Ni2ZrGe (P63/mmc)
functional: r2SCAN
minimum matching area A_min on diamond(001) for a misfit tolerance of 2%: 63 Å²
in-plane strain ε at the optimal simple epitaxial match with diamond(001): 12.1 %